Computed values

r²SCAN molecular dynamics gives the aluminum recoil atom in AlF₃ (α-AlF₃, coordination 6 (F), 176-atom cell at 0 K, knock-on direction ≈3° from [0001] and 52° from the nearest bonded neighbour, miss distance 1.4 Å to the F atom 1.1 Å ahead) (remark: not checked against measurements; from the kinematics of one head-on collision with a free atom) a minimum incident Xe ion energy to transfer the threshold displacement energy (any surviving defect) of 15.4 eV and a minimum electron kinetic energy to reach the recoil threshold for any residual lattice damage of 97.5 keV. r²SCAN molecular dynamics gives the indium recoil atom in InGaAs₂ (ZB with CuAu ordering, 4 As nearest neighbours, 144-atom cell, 0 K, PKA direction ~3° off [100], 56° off the nearest-neighbour bond, straight-line miss distance 1.9 Å at the As atom 4.5 Å ahead) (remark: not checked against measurements; from the kinematics of one head-on collision with a free atom) a minimum incident Xe ion energy to transfer the threshold displacement energy (any surviving defect) of 18.1 eV and a minimum electron kinetic energy to reach the recoil threshold for any residual lattice damage of 595 keV.